According to DFT-r2SCAN, the (111) face of C49 TiSi₂ has a surface energy of 1.68 J/m2.